Calculations on the gas-phase reaction SiCl2(OH2) → SiCl2 + H2O with a collision-limit estimate on ωB97M-V//PBE0-D3(BJ) (remark: not checked against measurements) yield a log10 of an upper bound on the high-pressure rate constant in s⁻¹ at 200 °C of 11.6, a log10 of an upper bound on the high-pressure rate constant in s⁻¹ at 300 °C of 12.4 and a log10 of an upper bound on the high-pressure rate constant in s⁻¹ at 400 °C of 13.0.

With transition-state theory on PBEsol with r²SCAN+rVV10's prefactor, we obtain for an individual Sb atom on the (110) surface of Mo (remark: the same calculation in r2SCAN+rVV10 missed its lab check on barriers) an adatom hop rate per path along the easy diffusion direction at 25 °C of 180 s⁻¹, an adatom hop rate per path along the easy diffusion direction at 100 °C of 18000 s⁻¹, an adatom hop rate per path along the easy diffusion direction at 250 °C of 3.7e+06 s⁻¹ and an adatom hop rate per path along the easy diffusion direction at 400 °C of 6.9e+07 s⁻¹.

Calculations on interstitial Si in diamond cubic Si (space group Fd-3m) (charge +1, spin 1/2, about C3v symmetry, nucleus: Si with 5 Si at 2.35 to 2.47 Å, 2.41 Å from the atom with the most spin, mean of 3 alike) with DFT-HSE06 (remark: this charge is never the stable one; the isotropic part lacks core polarization) yield a ²⁹Si HFC A_xx (principal value of smallest magnitude) of -38.5 MHz, a median-magnitude eigenvalue of A(²⁹Si) of -39.2 MHz and a largest-magnitude principal value of the ²⁹Si hyperfine tensor of -48.6 MHz.

Calculations on the band of the Ge-H stretch of GeH bonded to Ge and two Si (one mode per cell) at the reacting site after the step Si-H* + HfCl4 → Si-HfCl3* + HCl on H:Si₀.₅Ge₀.₅(100)-2×1 with both atoms of every dimer singly H-terminated (in-plane cell area of 1.2 nm²) with DFT-PBEsol (remark: not checked against measurements; one random arrangement of the alloy; the product may have lower forms) yield a surface-normal component of the infrared intensity per cell of 10 km/mol.

With DFT-r2SCAN, we obtain for an In atom (bonded to 6 O; 2.71 Å from the defect) at interstitial H (charge +1; as a hydroxyl; nearest metals In at 2.5 Å, In at 2.7 Å, In at 2.7 Å, Ga at 2.7 Å and Ga at 2.8 Å) in amorphous form of InGaZnO₄ (remark: not checked against measurements; a learned potential made the glass; without the cell's charged background, about 0.2 eV higher per unit of positive charge; with the core hole its sign may differ) an initial-state In 1s core-level binding energy shift relative to the In average in the defect-free film of 0.30 eV and an In 1s binding energy shift in the initial-state approximation, relative to the same atom without the defect of 0.07 eV.

Calculations on the (40-43)[1-210] symmetric tilt grain boundary in hcp Ru with DFT-r2SCAN (remark: not checked against measurements) yield a work of separation of 4.83 J/m².

With PBE0-D3(BJ)//ωB97X-D3(BJ), we obtain for the gas-phase dissociative ionization e⁻ + nOctSH → CH3CH2CH2CH2CH2CH2CH2CHSH⁺ + H + 2 e⁻ (parent molecule: 1-octanethiol) (remark: not checked against measurements) an E_th (thermochemical, 0 K) of 10.47 eV.

Calculations on the gas-phase dissociative ionization e⁻ + ZrCl2(OEt) → ZrCl2 + OEt⁺ (rearranged) + 2 e⁻ with PBE0-D3(BJ)//ωB97X-D3(BJ) (remark: not checked against measurements) yield an E_th (thermochemical, 0 K) of 11.48 eV.

With r²SCAN+rVV10, we obtain for a 2-ML-thick Nb film grown pseudomorphically on W(110) (remark: the added element's arrangement is assumed) a d-band center position of Nb in the first atomic layer, with E_F as zero of 0.98 eV.

With ωB97M-V//ωB97X-D3(BJ), we obtain for gaseous Pd(OH)⁺ (triplet, cation of: hydroxopalladium) (remark: the singlet is spin-contaminated, so the true gap is probably about twice this) an electronic energy of the singlet state with respect to the triplet state of 0.21 eV.

With transition-state theory on rev-vdW-DF2//r²SCAN+rVV10, we obtain for the reaction N-H* + HfCl4 → N-HfCl3* + HCl on AlN(0001) surface terminated by NH₂ on three quarters of the top Al and by NH₃ on the remaining quarter (10 Pa gas pressure, 1.00 nm² cell) (remark: this method missed its lab check on sticking probabilities; the polar slab has an unscreened field) a k_B T² d ln k/dT for the reaction from the adsorbed state at 250 °C of 0.80 eV, a log10 of the rate constant from the adsorbed state in s⁻¹ at 250 °C of 5.6, a common logarithm of the rate coefficient for the reverse process (per second) at 250 °C of 6.0 and a lg of the reactive collision probability at the surface at 250 °C of -1.6.

Calculations on W replacing Hf in monoclinic HfZrO₄ (HZO) (space group Pc) (ordered alloy, ground-state structure in each charge state) with DFT-r2SCAN (remark: not checked against measurements) yield a relaxation volume in charge state +2 with the Fermi level at the valence band maximum of -3.8 Å^3, an Ω_rel for q = +2 with E_F at the conduction-band minimum of 0.3 Å^3, a biaxial strain coefficient of the formation energy ((001) plane, tensile strain positive) in charge state +2, Fermi energy at the valence-band maximum of 46 meV/% and a formation energy change per unit tensile strain under [100] uniaxial stress, q = +2, E_F at the valence band maximum of -43 meV/%.

Calculations on wurtzite GaN alloyed with Zn and Si at 16.7% and 16.7% of the cation sites, respectively ((0001) film, +2% biaxial strain, one Ga₃₂Zn₈Si₈N₄₈ SQS, single-domain) with DFT-r2SCAN (remark: not checked against measurements) yield an elastic stiffness C11 of 315 GPa, an elastic stiffness C12 of 100 GPa, an elastic stiffness C13 of 90 GPa, an elastic stiffness C33 of 351 GPa and an elastic stiffness C44 of 98 GPa.

With B2GP-PLYP-D3(BJ)//ωB97X-D3(BJ), we obtain for the gas-phase dissociation NbI4 → NbI3 + I (remark: not checked against measurements) a bond cleavage energy at 0 K of 3.13 eV.

With DFT-PBEsol, we obtain for adsorbed O* on the (111) facet of cubic Rh (rhodium metal) (space group Fm3̄m) (surface: unreconstructed (557), step type: A, terrace width: 13.1 Å, step length per O: 8.0 Å, site: hcp hollow at step, coordination: 2 Rh (terrace) + 1 Rh (step foot)) a vertical position with respect to the bulk-terminated step edge (positive upward) of -0.93 Å, a lateral offset from the unrelaxed step edge toward the lower terrace of 3.18 Å and a shortest O-Rh interatomic distance of 1.97 Å.

With transition-state theory on HSE06-D3(BJ)//r²SCAN+rVV10, we obtain for the ligand transfer O* + PCl3 → O-PCl2* + Cl*, which hands Cl to a top Hf atom (originally bonded to 6 O) on m-HfO₂(1̄11), clean surface (surface area of 1.31 nm² per cell) (remark: not checked against measurements; the ligand ends on another atom) a log10(k/s⁻¹) from the adsorbed state at 150 °C of 11.6, a log10(k/s⁻¹) from the adsorbed state at 250 °C of 11.8 and a log10(k/s⁻¹) from the adsorbed state at 350 °C of 11.9.

With rev-vdW-DF2, we obtain for an ordered monolayer of the thiol C2H6S (R-SH → RS* + ½ H2, R = ethyl) on pristine (0001) facet of Co (remark: not checked against measurements; a small difference, which magnifies errors) a grafting energy per additional molecule between grafting densities of 3.81 and 4.76 nm⁻² (negative = favourable) of -1.8 eV and a grafting energy per additional molecule between grafting densities of 4.76 and 5.44 nm⁻² (negative = favourable) of -1.5 eV.

With a collision-limit estimate on PBE0-D3(BJ), we obtain for the gas-phase reaction La(SiH3)3 → La(SiH3)2 + SiH3 (remark: not checked against measurements) a log10 of an upper bound on the high-pressure rate constant in s⁻¹ at 200 °C of -7.4, a log10 of an upper bound on the high-pressure rate constant in s⁻¹ at 300 °C of -3.1 and a log10 of an upper bound on the high-pressure rate constant in s⁻¹ at 400 °C of -0.1.

With transition-state theory on optB88-vdW//r²SCAN+rVV10, we obtain for the reaction Mo(CO)6 → Mo(CO)5* + CO* on bare Cu(111) (0.88 nm² cell, gas at 10 Pa) (remark: r2SCAN+rVV10 missed its lab check on sticking probabilities; no saddle was found) a log10 of the site-normalized forward reaction rate in s⁻¹ at 250 °C, treating the reaction as irreversible of 4.2.

With RPBE on rescaled r²SCAN geometries, we obtain for a freestanding 0.48-nm-diameter nanowire oriented along the [110] direction of cubic RuSi (ruthenium monosilicide) (space group Pm3̄m) (wire stoichiometry Ru₃Si₃, 6 atoms in the 1D unit cell) (remark: not checked against measurements) an energy ΔE above the bulk crystalline phase (T = 0 K) of 1.375 eV/atom and an excess energy per unit nominal surface area at 0 K of 2.08 J/m².

Calculations on the gas-phase dissociation AlMe2(OPh)⁻ → AlMe(OPh) + CH3⁻ with ωB97M-V//ωB97X-D3(BJ) (remark: not checked against measurements) yield an E_diss at 0 K of 3.73 eV.

With binary-encounter-Bethe (BEB) theory on Hartree-Fock orbitals with an ωB97M-V threshold, we obtain for gaseous ScBr3 (name: scandium tribromide) (remark: not checked against measurements; Hartree-Fock's electronic state may differ from DFT's) a maximum total electron ionization cross section σ_max of 14.7 Å² and an electron energy at the ionization cross section maximum of 63 eV.

Calculations on an O atom (bonded to 3 Ga; 2.67 Å from the defect) at an O vacancy holding one H (charge +1; as H on metal; the missing O was bonded to 3 Ga; nearest metals Ga at 1.8 Å, Ga at 1.8 Å, Ga at 2.6 Å, Ga at 3.1 Å and Ga at 3.4 Å) in amorphous form of Ga₂O₃ with HSE06 on r²SCAN geometries (remark: such values missed their lab check; a learned potential made the glass) yield a NQCC C_Q for ¹⁷O of 5.85 MHz.

Calculations on a surface C atom (bonded to 3 H, and to C of the adsorbate; 1.2 Å below the adsorbate-free surface's top heavy atom) beside reacted butanal (turned into C5H11O (with CH3 from the slab, on Si)) on α-cristobalite SiO₂(101) surface with 2.4 OSi(CH3)3 and 2.4 OH groups per nm² (coverage 0.61 × 10¹⁴ cm⁻²) with r²SCAN+rVV10 (remark: one of several forms of this termination; other products may be lower) yield a C-H bond distance of 1.09 Å and a bond distance r(C–C) to the adsorbate of 1.52 Å.